Calculated properties

an O vacancy with 2 N in place of 2 O beside it near the interface of amorphous Al2O3 on amorphous InGaZnO4, 5.1 Å into the amorphous Al2O3 from interface 1
functional: r²SCAN
remark: one site in one model; the glass itself may hold the carrier; the defect moves or rebonds away from this site; an unsure charge correction; the same calculation in HSE06 missed its lab check
transition level above valence band of amorphous InGaZnO4 (+6/+5): 0.26 eV